Calculated properties

r²SCAN predicts that L21 Rh2HfAl has a net spin moment (with spin-orbit coupling) of 0.00 μB per formula unit.
r²SCAN predicts that CoIr3 (#44) has a resistivity times mean free path along worst axis of 9.13 ×10⁻¹⁶ Ω m² and a spin polarisation of current of -1 %.
r²SCAN predicts that CuSb (#194) has a states at Fermi level with spin-orbit coupling of 0.44 per eV per atom.
r²SCAN gives CoNiGa2 (P4/mmm) an electrons per atom (filled shells, Ga 4p) of 2.4 and a band centre from the Fermi level (filled shells, Ga 4p) of -4.72 eV.